Boltzmann equation in r2SCAN+U gives Ni2SiO4 in Pnma (remark: without scattering by spins) a lattice thermal conductivity anisotropy κ_max/κ_min at 300 K (r2SCAN+U, BTE) of 1.79, a smallest principal value of the r2SCAN+U lattice thermal conductivity tensor at 300 K of 8.70 W/(m K) and a r2SCAN+U BTE lattice thermal conductivity κ_lat at 300 K, averaged over x, y and z of 12.43 W/(m K).
r2SCAN+rVV10 with the gap of G0W0 from r2SCAN, with independent particles predicts that In2GaAs3 in I-4m2 (gap: G0W0, wavelength: 193, period: 100, width: 30, height: 150) has a thin-film refractive index (n) at λ = 193 nm of 1.51 and a 193 nm k value of the film of 2.65.
r2SCAN+rVV10 gives monoclinic AgBr2 in C2/m a V/N of 27.2 A^3/atom.
strained cells' levels (r2SCAN, without spin-orbit coupling) gives monoclinic Bi2OS2 in C2/m a conduction-band deformation potential of 2.9 eV.
AMSET without the carriers' screening of phonons (r2SCAN's bands fitted to HSE06's, with spin-orbit coupling) predicts that rhombohedral LuZnGaO4 in R3m has a μ_h (AMSET, 600 K) of 1 cm² V⁻¹ s⁻¹, a p-type PF_max (AMSET, 600 K) of 7.2 μW/(cm K²), an AMSET thermopower at 600 K for 10¹⁹ cm⁻³ hole doping of 626 μV K⁻¹, a maximum p-type thermoelectric figure of merit at 600 K (assumed κ_L) of 0.40, a μ_h (AMSET, 600 K, second-best axis) of 1 cm² V⁻¹ s⁻¹ and an inverse hole lifetime due to polar phonons in the impurity-free crystal at 600 K of 577.1 per ps.
r2SCAN predicts that the (312) face of tetragonal Hf2Si in I4/mcm has an electron work function of 3.81 eV.
vdW-DF-cx predicts that tetragonal Bi2OSe2 in P4/nmm has a density of 8.26 g/cc and a formation energy ΔE_cp relative to the most competing phases of 38 meV atom⁻¹.
r2SCAN+rVV10 gives tetragonal Ta2W in I4/mmm a modulus of elasticity in shear of 65 GPa and a Young's modulus of 179 GPa.
r2SCAN predicts that tetragonal ScHf2Sb in I-4 has a ΔH_f of -0.53 eV/atom.
Kwant, on bands from HSE06 with spin-orbit coupling gives BiSb3S6 in P21/m (plane: (0 0 1), donors: 5, acceptors: 5, bias: 0.3, permittivity: 12) (remark: with a chosen permittivity of 12) a tunnelling current density under 0.3 V reverse bias of -0.16 log₁₀ of A/cm².
strained cells' levels (r2SCAN, without spin-orbit coupling) gives monoclinic RbAgHfTe3 in P21/m a conduction-band deformation potential of 1.2 eV.
Boltzmann equation in r2SCAN gives orthorhombic BaTe2O6 in Cmcm a relative coherence contribution to the lattice thermal conductivity at 300 K (r2SCAN) of 19 %, a κ_L,max/κ_L,min at 300 K (r2SCAN, BTE) of 3.63, a minimum over directions of the lattice thermal conductivity κ_l at 300 K from r2SCAN Boltzmann transport of 0.71 W/(m K), an average frequency-normalised phonon broadening at 300 K at the r2SCAN level of 3.6 % and a directionally averaged lattice thermal conductivity κ_L at 300 K from the r2SCAN phonon BTE of 1.81 W/(m K).